RPBE on rescaled PBEsol geometries run on Cu (space group Fm-3m), solute Mg on the (111) surface, unreconstructed, with the A step (close-packed, with a square microfacet), on the vicinal (557) surface with terraces 12.4 Å wide, one Mg per 7.6 Å of step, relative to Mg in place of a top-layer Cu atom in the terrace's middle (remark: not checked against measurements) finished: site energy (in place of a step-edge Cu atom) = -0.10 eV, site energy (in place of a top-layer Cu atom at the step's foot) = 0.03 eV, site energy (attached to the step as an adatom, with the extra Cu atom at the bulk's energy) = 0.02 eV, site energy (as an adatom on the terrace, with the extra Cu atom at the bulk's energy) = 0.48 eV